r2SCAN gives a (0001)-oriented trigonal Ca5Nb4O15 surface (P-3m1) (top layer Ca, then 3 O) a calculated energy gap at the surface of 2.85 eV.